iridium oxide in P42/mnm, Sb impurity, Δμ_i ≤ 0 and vacancy E_f ≥ 0 as the only bounds on the rich limits, no limits from other compounds / r2SCAN meta-GGA (remark: this method missed its lab check; this route is in doubt) / equilibrium activation energy of diffusion by Ir vacancies, from its most stable site (Ir-rich) 8.61 eV / equilibrium activation energy of diffusion by Ir vacancies, from its most stable site (O-rich) 5.75 eV